DFT results

crystal & symmetry & theory & result \\
\hline
Fe$_4$Rh$_3$Pt$_2$ & #12 & r²SCAN & site moments (Pt) 0.47 μB \\
NbPt$_9$In$_2$ & #123 & r²SCAN & absorption of a small sphere in water (400 to 700 nm) 9.5 μm²/μm³; absorption of a small sphere in water (700 to 1350 nm) 2.6 μm²/μm³ \\
HfZn$_2$Ga$_5$ & #12 & r²SCAN & field gradient Vzz (Hf) -5.57 ×10²¹ V/m²; field gradient's asymmetry (Hf) 0.69; quadrupole coupling size (Hf) 454 MHz; highest NQR line (Hf) 92.3 MHz; field gradient Vzz (Zn) -6.07 ×10²¹ V/m²; field gradient's asymmetry (Zn) 0.46 \\
BiIn$_3$Te$_4$ & #139 & r²SCAN+rVV10 & elastic constant (C11) 76.1 GPa; elastic constant (C12) 36.8 GPa; elastic constant (C13) 29.5 GPa; elastic constant (C33) 78.7 GPa; elastic constant (C44) 10.4 GPa; elastic constant (C66) 10.8 GPa \\